Computed values

Within HISS, phosphorus incorporated on the aluminum sublattice (P$_{\mathrm{Al}}$) in 2H-AlN (spin magnetic moments of 1 and 0 μB in charge states +1 and 0, respectively, metastable in charge state +1) (remark: one charge is never the lowest (negative U); such values missed their lab check) is found to have a vertical PL energy, conduction band electron captured by the defect at q = +1 of 1.09 eV, a vertical photoionisation energy for electron release from charge state 0 of 4.52 eV, an E$_{em}$^vert (h⁺ capture, initial q = 0) of 2.10 eV and a Franck-Condon photoionization energy for hole release from charge +1 of 5.53 eV.

Within HSE, the nitrogen-vacancy pair (N$_{\mathrm{O}}$–V$_{\mathrm{O}}$) in monoclinic Ga$_2$O$_3$ (O sites: CN = 4 to Ga, d$_{avg}$ = 2.01 Å, and CN = 3 to Ga, d$_{avg}$ = 1.87 Å, M = 1 μB (q = +2), 0 μB (q = +1), metastable at q = +1) (remark: such energies were too low in their lab check) is found to have a vertical PL energy, conduction band electron captured by the defect at q = +2 of 0.81 eV and a vertical photoionisation energy for electron release from charge state +1 of 3.03 eV.

Lithium incorporated on the aluminum sublattice (Li$_{\mathrm{Al}}$) in α-Al$_2$O$_3$ in R-3c (M$_{tot}$ = 0 μ_B at q = 0, M$_{tot}$ = 1 μ_B at q = -1) was studied in HSE (remark: such energies were too low in their lab check), where its vertical PL energy, conduction band electron captured by the defect at q = 0 equals 1.59 eV and its Franck-Condon photoionization energy for hole release from charge 0 equals 6.52 eV.

Cadmium at a substitutional site (Cd$_{\mathrm{Si}}$) in diamond cubic Si in Fd-3m (M$_{tot}$ = 1 μ_B at q = -1, M$_{tot}$ = 0 μ_B at q = -2) was studied in DD-r2SCAN (remark: such values missed their lab check), where its vertical PL energy, conduction band electron captured by the defect at q = -1 equals 0.20 eV, its vertical photoionisation energy for electron release from charge state -2 equals 0.45 eV, its E$_{em}$^vert (h⁺ capture, initial q = -2) equals 0.70 eV and its Franck-Condon photoionization energy for hole release from charge -1 equals 0.95 eV.

Within r²SCAN, the carbon-hydrogen pair (C$_{\mathrm{i}}$–H$_{\mathrm{i}}$) in cubic diamond (C) (M$_{tot}$ = 1 μ_B at q = 0, M$_{tot}$ = 0 μ_B at q = -1) (remark: such energies were too low in their lab check) is found to have a vertical PL energy, conduction band electron captured by the defect at q = 0 of 0.60 eV, a vertical photoionisation energy for electron release from charge state -1 of 0.72 eV, an E$_{em}$^vert (h⁺ capture, initial q = -1) of 3.64 eV and a Franck-Condon photoionization energy for hole release from charge 0 of 3.76 eV.

Within DD-r2SCAN, the lanthanum-copper pair (La$_{\mathrm{Hf}}$–Cu$_{\mathrm{i}}$) in baddeleyite-type HfO$_2$ (spin magnetic moments of 0 and 1 μB in charge states +2 and +1, respectively, metastable in charge state +1) (remark: such values missed their lab check) is found to have a vertical PL energy, conduction band electron captured by the defect at q = +2 of 4.14 eV and a vertical photoionisation energy for electron release from charge state +1 of 6.35 eV.

Chromium incorporated on the titanium sublattice (Cr$_{\mathrm{Ti}}$) in anatase TiO$_2$ (M$_{tot}$ = 1 μ_B at q = +1, M$_{tot}$ = 2 μ_B at q = 0) was studied in HISS (remark: the host also self-traps holes; such values missed their lab check), where its E$_{em}$^vert (h⁺ capture, initial q = 0) equals 0.09 eV and its Franck-Condon photoionization energy for hole release from charge +1 equals 2.76 eV.

Within r²SCAN, Te on O's site in wurtzite ZnO in P63mc (net spin 1 μB at charge +1 and 0 μB at charge 0) (remark: such energies were too low in their lab check) is found to have a vertical PL energy, conduction band electron captured by the defect at q = +1 of 0.59 eV and a Franck-Condon photoionization energy for hole release from charge +1 of 0.67 eV.

Within HISS, the carbon-lithium pair (C$_{\mathrm{O}}$–Li$_{\mathrm{i}}$) in α-quartz SiO$_2$ in P3$_2$21 (M$_{tot}$ = 1 μ_B at q = 0, M$_{tot}$ = 0 μ_B at q = -1) (remark: such values missed their lab check) is found to have a vertical PL energy, conduction band electron captured by the defect at q = 0 of 2.54 eV, a vertical photoionisation energy for electron release from charge state -1 of 5.09 eV, an E$_{em}$^vert (h⁺ capture, initial q = -1) of 3.88 eV and a Franck-Condon photoionization energy for hole release from charge 0 of 6.43 eV.

Within r²SCAN, manganese incorporated on the boron sublattice (Mn$_{\mathrm{B}}$) in BN in F-43m (M$_{tot}$ = 2 μ_B at q = +2, M$_{tot}$ = 1 μ_B at q = +1) (remark: such energies were too low in their lab check) is found to have a vertical PL energy, conduction band electron captured by the defect at q = +2 of 4.44 eV and a Franck-Condon photoionization energy for hole release from charge +2 of 0.55 eV.

Within HISS, the hydrogen interstitial (H$_{\mathrm{i}}$) in molybdenite (MoS$_2$) in P6$_3$/mmc (M$_{tot}$ = 0 μ_B at q = +1, M$_{tot}$ = 1 μ_B at q = 0) (remark: such values missed their lab check) is found to have a vertical PL energy, conduction band electron captured by the defect at q = +1 of 0.18 eV, a vertical photoionisation energy for electron release from charge state 0 of 1.21 eV, an E$_{em}$^vert (h⁺ capture, initial q = 0) of 0.12 eV and a Franck-Condon photoionization energy for hole release from charge +1 of 1.14 eV.

Au on In's site in bixbyite In2O3 in Ia-3 (on the In site with 6 O neighbours at a mean 2.18 Å, net spin 0 μB at charge +2 and 1 μB at charge +1) was studied in DD-r2SCAN (remark: one charge is never the lowest (negative U); the host also self-traps holes; such values missed their lab check), where its E$_{em}$^vert (h⁺ capture, initial q = +1) equals 0.43 eV and its Franck-Condon photoionization energy for hole release from charge +2 equals 3.15 eV.

Within HISS, Sr on Zr's site in monoclinic ZrO2 in P21/c (net spin 1 μB at charge -1 and 0 μB at charge -2) (remark: one charge is never the lowest (negative U); such values missed their lab check) is found to have a vertical PL energy, conduction band electron captured by the defect at q = -1 of 2.80 eV and a vertical photoionisation energy for electron release from charge state -2 of 6.07 eV.

The silicon-hydrogen pair (Si$_{\mathrm{C}}$–H$_{\mathrm{i}}$) in 4H-SiC (at a hexagonal (h) C lattice site, total spin moment 1 μB in the 0 charge state and 0 μB in the -1 charge state, a metastable rather than ground state in the -1 charge state) was studied in r²SCAN (remark: one charge is never the lowest (negative U); such energies were too low in their lab check), where its vertical PL energy, conduction band electron captured by the defect at q = 0 equals 0.40 eV, its vertical photoionisation energy for electron release from charge state -1 equals 1.93 eV, its E$_{em}$^vert (h⁺ capture, initial q = -1) equals 0.68 eV and its Franck-Condon photoionization energy for hole release from charge 0 equals 2.20 eV.

Within DD-r2SCAN, W on Hf's site next to interstitial H in HfZrO4 in Pc (net spin 2 μB at charge +1 and 1 μB at charge 0, in a metastable form at charge 0) (remark: a lower electronic state was found; such values missed their lab check) is found to have a vertical PL energy, conduction band electron captured by the defect at q = +1 of 0.13 eV and a vertical photoionisation energy for electron release from charge state 0 of 2.41 eV.

Sodium incorporated on the indium sublattice (Na$_{\mathrm{In}}$) in cubic InP in F-43m (M$_{tot}$ = 1 μ_B at q = -1, M$_{tot}$ = 0 μ_B at q = -2) was studied in HISS (remark: such values missed their lab check), where its vertical PL energy, conduction band electron captured by the defect at q = -1 equals 0.64 eV and its Franck-Condon photoionization energy for hole release from charge -1 equals 1.09 eV.